Calculated properties

crystal	space group	case	theory	remark	result
AgCd2FeTe4	I-42m	-	r²SCAN+rVV10	-	volume 32 Å³ per atom
FeCr3O8	Cmmm	-	r2SCAN meta-GGA	-	net magnetic moment 0.3 μB per atom
Zr2TiN4	Pbam	-	r2SCAN meta-GGA	-	net magnetic moment 0.0 μB per atom
Mn2Co12P7	P21/m	-	r2SCAN meta-GGA	-	bulk modulus 217 GPa
CaBi(AsO4)Cl2	P-1	-	r²SCAN+rVV10	-	mean voltage with Li down to 1.5 V 2.37 V; capacity for Li down to 1.5 V 248 mAh/g; change of volume with Li down to 1.5 V 15 %; share of the capacity that fully reducing Bi could supply 71 %
BaMgSb2	Pnma	(310) surface	r²SCAN+rVV10	-	work function 3.9 eV
BaYAuSe3	C2/m	-	r²SCAN+rVV10	-	calculated band gap 2.0 eV
Co3Si	Cmcm	-	DFT (PBEsol)	-	bulk modulus 251 GPa
antiperovskite Mg3SbN	-	-	r2SCAN meta-GGA	-	density 4.23 g/cm³; energy above competing phases -37 meV/atom; cohesive energy 3.25 eV/atom
BaTi5GaN2	P-1	-	r2SCAN meta-GGA	the magnetic order is undecided	net magnetic moment 0.0 μB per atom
Y2PtP2S	P1	-	r²SCAN+rVV10	-	volume 20 Å³ per atom
B5O3N3	Ama2	-	r2SCAN meta-GGA	-	formation energy -1.9 eV per atom
SrCaFeNbO6	C2/c	-	HSE06 hybrid DFT	-	calculated least direct gap 2.88 eV
MgNi4CrO7	C2/m	-	HSE06 hybrid DFT	-	bulk modulus in HSE06 176 GPa; shear modulus in HSE06 101 GPa; Young's modulus in HSE06 254 GPa; Young's modulus along the stiffest direction 297 GPa
Sn2GeAs4	P3m1	-	r²SCAN+rVV10	-	net magnetic moment 0.0 μB per atom
Ni4RuTa3Te4	P2/m	-	r²SCAN+rVV10	-	formation energy -0.4 eV per atom
CaCu4O3	Ima2	-	r2SCAN meta-GGA	-	net magnetic moment 0.0 μB per atom
Cs4Pt(N3)2	I-42d	(211) surface	r²SCAN+rVV10	-	surface energy 0.3 J/m²
Cu2ZnMn(AsO4)2	Pmma	-	r²SCAN+U	-	volume 11 Å³ per atom
ZnSiO2	Ima2	-	r2SCAN meta-GGA	-	formation energy -1.7 eV per atom
TcCo2B	Cmcm	-	r2SCAN meta-GGA	-	shear modulus 115 GPa; Young's modulus 297 GPa
Fe6CoRh2	I4/mmm	-	r2SCAN meta-GGA	-	shear modulus 94 GPa; Young's modulus 244 GPa
ZrNbFe4	F-43m	-	r²SCAN+rVV10	-	density 7.98 g/cm³; energy above competing phases 27 meV/atom; cohesive energy 5.50 eV/atom; states at Fermi level 0.84 per eV per atom
Mn3MoN4	P63/mmc	-	r2SCAN meta-GGA	-	density 6.84 g/cm³; energy above competing phases 9 meV/atom; states at Fermi level 0.05 per eV per atom